First-principles data

## interstitial hydrogen in low-density amorphous InGaZnO₄ (4.75 g/cm³), N = 168 atoms, sample 4
HSE06 (relaxed in HSE06) results
remark: a learned potential made the glass; the activation energy is too high, to judge by measurements
effective long-range hopping barrier with the deepest site as energy zero, charge +1: 1.53 eV